First-principles data

We ran HSE06 on Ca3Ag6Sn4Si2 (C2/m, No. 12) and found that its formation energy per atom is -0.26 eV per atom.
When NbVC (C2/m, No. 12) is calculated with PET-OMAD-S (machine-learned potential), the formation energy per atom is -0.47 eV per atom.